First-principles data

AlInTe3 [R3m] by BEEF-vdW (remark: doubtful: the result may have an error that comes from the set-up or the analysis) → density of states within about 0.4 eV of the Fermi level 0.350 states/eV per atom
Ba2H6Ru [Fm-3m] by PBE0 → calculated widest gap near the Fermi level 3.947 eV, calculated gap between filled and empty levels 3.947 eV
Au2Sn(101) [I4/mmm], 6.8 Å film by hybrid DFT (HSE06) (remark: doubtful: it includes the strain energy of another functional's geometry) → surface energy 0.47 J/m²
Ba4GeP [P4/mmm], Cl atom occupying a P lattice site (Cl_P), 1 in 4 by HSE12s → density of states within about 0.4 eV of the Fermi level 0.554 states/eV per atom